Simulation summary

gaseous Sn(CH2tBu)Cl3, name: trichloro(neopentyl)tin / binary-encounter-Bethe (BEB) theory on G0W0 levels//ωB97X-D3(BJ) (remark: not checked against measurements) / total electron-impact ionization cross section Q_ion(100 eV) 26.6 Å² / total electron-impact ionization cross section Q_ion(200 eV) 20.6 Å² / total electron-impact ionization cross section Q_ion(500 eV) 11.8 Å² / total electron-impact ionization cross section Q_ion(1000 eV) 7.07 Å²